Calculated properties

α-cristobalite SiO2(101) surface with 4.9 single silanol groups per nm², band of the antisymmetric C-H stretch of CH3 bonded to C (2 modes per cell) at the reacting site after the step O-H* + Hf(MeCp)2Me(OMe) → O-Hf(MeCp)Me(OMe)* + MeCpH, 1.6 nm² cell | DFT (PBEsol) (remark: the product may have lower forms) | mean length of the stretching bonds: 1.103 Å